DFT results

transition-state theory on ωB97M-V//r2SCAN+rVV10 gives the reaction O-[C3H9Si]* + Hf(NO3)4 → O-Hf(NO3)3* + [C3H9Si]NO3 at a full inhibitor layer of (dimethylamino)trimethylsilane (bound by SiMe3(NMe2) + H* → SiC3H9* + C2H7N; 2.8 per nm²) on amorphous SiO2 with 4.1 OH per nm² (1.45 nm² cell, gas at 10 Pa) (remark: not checked against measurements; one patch of a glass that a learned potential made; the slab has a lower form; with estimated vibrations) a Arrhenius activation energy of the reaction from the adsorbed state (250 °C) of 1.77 eV, a log10 of the rate constant of the reaction from the adsorbed state in s⁻¹ (250 °C) of -5.5, a log10 of the reverse rate constant in s⁻¹ (250 °C) of 5.5 and a log10 of the reaction probability per collision (250 °C) of -16.7.